| Formula | Symmetry | Theory | Remark | Maximum zone-center phonon frequency (no LO-TO splitting) [cm^-1] |
|---|---|---|---|---|
| Ru3WO8 | Immm, no. 71 | r²SCAN | without LO-TO splitting | 790 |